With r2SCAN on HSE06 geometries, we obtain for a Ca-for-Al substitution next to interstitial Cu (Ca_{Al}–Cu_{i}) in corundum (Al2O3) (charge +2, spin 1, about C1 symmetry, nucleus: Cu with 6 O at 1.87 to 1.92 Å and 1 Al at 2.27 Å, part of the defect and with the most spin) (remark: transition-metal guests' couplings missed their lab check; the orbital term is left out, and may be large) a ⁶³Cu anisotropic hyperfine constant b (A∥ = a + 2b) of -8.37 MHz.